Calculated properties

formula, symmetry, system, method, calculated E_gap [eV]
tetragonal LuPb2(110) surface, "I4/mmm, #139", 10.9 Å thick, HSE06, 0.00
Pb2RuBiO6, -, "(001) film, about 8 Å thick (on the ordered crystal's own axes), with Ba for the outermost Pb", HSE06, 1.74
orthorhombic Mo3CoNi2Si3(010) surface, "Imm2, #44", 6.1 Å thick, HSE06, 0.00
tetragonal La2Pd2Te, "P4/mbm, #127", -, r2SCAN, 0.00